Formula	Case	Theory	Remark	NQCC C_Q for ¹⁷O [MHz]
glassy InGaZnO₄	O atom (bonded to 3 In and 1 Zn; 2.63 Å from the defect) at an O vacancy holding one H (charge +1; as H on metal; the missing O was bonded to 3 In and 1 Zn; nearest metals Zn at 1.8 Å, In at 2.2 Å, In at 2.3 Å, In at 2.5 Å and Zn at 3.0 Å)	HSE06 on r²SCAN geometries	such values missed their lab check; a learned potential made the glass	1.90